PW91 predicts that BAl₃As₄ [Amm2, no. 38] (Imm2 ordering) (remark: doubtful: it includes the strain energy of another functional's geometry) has a total energy with respect to the Amm2-ordered phase of -0.018 meV per atom.